Simulation summary

With PBEsol, we obtain for orthorhombic Li2HgBr4 in Pmn2_1 a calculated E_g of 2.46 eV.
Calculations on orthorhombic TaOsSb in Pnma with r²SCAN yield a calculated E_g of 0.00 eV.
Calculations on monoclinic Tl2MnTcCl6 in C2/m with HSE06 yield a calculated E_g of 1.78 eV.
Calculations on Ba(SCN)2 in C2/m with r²SCAN yield a calculated E_g of 3.64 eV.
Calculations on orthorhombic hydrogen fluoride in Cmc2_1 with HSE06 yield a calculated E_g of 10.42 eV.
With r²SCAN, we obtain for orthorhombic Ta2V3Ga in Cmcm a calculated E_g of 0.00 eV.
With HSE06, we obtain for rhombohedral Ge11Si3 in R3 a calculated E_g of 1.05 eV.
With HSE06, we obtain for tetragonal KCd4P3 in P4/mmm a calculated E_g of 0.95 eV.